{"formula": "Ta6GeBi", "sg": "P4/nmm", "xc": "r²SCAN", "volume [Å³/atom]": 20}
{"formula": "MnNb4Te4", "sg": "P4/m", "xc": "r²SCAN", "shear modulus [GPa]": 9, "Young's modulus [GPa]": 22}